Simulation summary

SnGe2Se6 (I-42d) was studied in DFT-HSE06, where its calculated minimum vertical gap between the valence and conduction bands equals 2.53 eV and its calculated band gap with SOC equals 2.45 eV.